First-principles data

Formula & System & Method & Remark & Energy relative to AbbA BaCbA stacking [meV per unit cell] & Distance from the top atomic plane of the lower layer to the bottom atomic plane of the upper layer [angstrom] & Change in electrostatic potential from the bottom vacuum to the top vacuum [mV] \\
\hline
antiparallel bilayer of Bi2Se3 on InSe with its upper layer shifted 1/6 of the cell's long diagonal from AbbA AcBaC stacking & sites lettered from the bottom, anions in capitals, strained to a common lattice, AbbA BaCbA is at 1/3 & r²SCAN+rVV10 & not checked against measurements & 56.48 & 3.464 & -18.4 \\